Computed values

| formula | space group | theory | remark | energy of mixing from MnNi4 and MnCo4 in the I4/m structure [meV/atom] |
|---|---|---|---|---|
| MnCo2Ni2 | C2/m | LDA | doubtful: it includes the strain energy of another functional's geometry | 30.26 |